Simulation summary

bond-breaking step that turns adsorbed SiF₃CH₃ into adsorbed SiF₂CH₃ plus fluorine adatom on Co/Si-terminated CoSi₂(110) | harmonic transition-state theory on r2SCAN+rVV10//rev-vdW-DF2 (remark: the same calculation in rev-vdW-DF2 missed its lab check on barriers) | decadic logarithm of the forward rate coefficient in s⁻¹ at 200 °C: 1.7 | decadic logarithm of the forward rate coefficient in s⁻¹ at 300 °C: 3.5 | decadic logarithm of the forward rate coefficient in s⁻¹ at 400 °C: 4.7 | log10 of the site-normalized backward rate constant in s⁻¹ at unit coverages, 300 °C: 1.9 | log10 of the reaction probability per gas-surface collision at 300 °C: -9.0
amorphous In-Ga-Zn-O (In:Ga:Zn = 10:1:1), In atom (bonded to 6 O at 2.13 to 2.36 Å), melt-quench model no. 5, without defects | LAK on r2SCAN geometries (remark: such values missed their lab check, which had only other elements; a learned potential made the glass) | C_Q(¹¹⁵In): -135 MHz
OH-terminated α-cristobalite SiO₂(101) with 4.9 single Si-OH groups per nm², band of the rock of CH3 bonded to Si (the highest in wavenumber of 3 such; 3 modes per cell) at the reacting site before the step O-SiMe3* + SiH2Cl2 → O-SiH2Cl* + SiMe3Cl (earlier: SiMe3(NMe2) binds at O-H and loses NMe2 as HNMe2), 1.6 nm² surface cell | r2SCAN+rVV10 (remark: not checked against measurements) | out-of-plane IR intensity per cell: 36 km/mol
migration of atomic oxygen into the Ir(211) stepped surface, 5.5 O/nm² (4/cell), weakest-bound adatom, surface → subsurface (≤ 2.15 Å deep), most stable site of each, rest on the surface | RPBE + harmonic transition-state theory on rescaled rev-vdW-DF2 geometries and vibrations (remark: not checked against measurements; the highest saddle may be that of a move along the surface; rough, as the saddle is mainly a motion of other atoms; the saddle leads to a state with a displaced host atom) | base-10 logarithm of the rate constant in s⁻¹ at 200 °C: -11.6 | base-10 logarithm of the rate constant in s⁻¹ at 300 °C: -7.4 | base-10 logarithm of the rate constant in s⁻¹ at 400 °C: -4.3
Langmuir–Hinshelwood reaction between Al(N(CH₃)₂)2* and RuF₅* yielding Al(N(CH₃)₂)2F* and RuF₄* on the Al/Ru-terminated RuAl(110) slab | harmonic transition-state theory on rev-vdW-DF2 (remark: this method missed its lab check on barriers; a lower path, on which other bonds change too, may exist) | 200 °C forward rate constant per site at unit coverages, log10(k/s⁻¹): 7.5 | 300 °C forward rate constant per site at unit coverages, log10(k/s⁻¹): 8.5 | 400 °C forward rate constant per site at unit coverages, log10(k/s⁻¹): 9.2 | log10 of the site-normalized backward rate constant in s⁻¹ at unit coverages, 300 °C: -8.9
amorphous In-Ga-Zn-O (In:Ga:Zn = 3:1:2), O atom (bonded to 2 In and 1 Ga; 3.22 Å from the defect) at an O vacancy holding two H (charge +2; as one H on metal and a hydroxyl; the missing O was bonded to 1 In and 2 Zn; nearest metals Zn at 1.9 Å, Zn at 2.0 Å, In at 2.1 Å, In at 3.3 Å and Ga at 3.4 Å) | LAK on r2SCAN geometries (remark: such values missed their lab check; a learned potential made the glass) | C_Q (e²qQ/h) of ¹⁷O: 4.39 MHz
amorphous Ta₇₅Si₂₅ with one Ta atom replaced by Ga, arithmetic mean over sites | PBEsol on r2SCAN geometries (remark: not checked against measurements; a learned potential made the glass; some hops end in hardly any well; only 2 sites gave a value; sites were chosen for an easy hop of the host's atom) | migration barrier into a neighboring Ta vacancy: 0.44 eV | ΔQ relative to Ta self-diffusion (ΔEm − Eb, vacancy mechanism, Eb > 0 for attraction): 0.17 eV
tantalum (space group Im-3m), random distribution of Ar on the Ta sublattice, 3.0 defects per 100 lattice sites, static lattice, directionally averaged | PBEsol + Kubo-Greenwood (remark: many defects may have changed form on relaxing) | ρ0: 22.5 micro-ohm cm | residual resistivity per unit defect concentration: 7.5 μΩ cm per % of sites